When monoclinic Pr2IBrCl4 (Pm) is calculated with DFT-HSE06 (remark: 4f levels left out), the computed bandgap is 4.46 eV. We ran r2SCAN+rVV10 on Tl2SnSe2 (R-3m) and found that its volume per atom is 29.6 Å3/atom. When rhombohedral Y3ZrO6 (R-3) is calculated with DFT-HSE06, the computed bandgap is 0.45 eV. When cubic Li4MgZn12Al12 (I-43m) is calculated with DFT-r2SCAN, the heat of formation is -0.11 eV atom⁻¹. We ran r2SCAN+U on monoclinic NaLa2FeO6 (P2_1/c) and found that its volume per atom is 12.5 Å3/atom. We ran DFT-r2SCAN on the (107) surface plane of tetragonal TaMo2Si6 (I4/mmm) and found that its surface energy per unit area is 2.30 J/m². When rhombohedral Mg2TaN2 (R-3m) is calculated with r2SCAN+rVV10, the volumetric mass density is 6.87 g/cm3, the E_compound − E_competing phases is 183 meV per atom, the cohesion energy is 5.27 eV atom⁻¹ and the total density of states (TDOS) at E_F is 0.30 per eV per atom. When orthorhombic K2ZnTe2 (Ibam) is calculated with DFT-r2SCAN, the elastic shear modulus is 9.1 GPa and the Young's modulus is 23.6 GPa.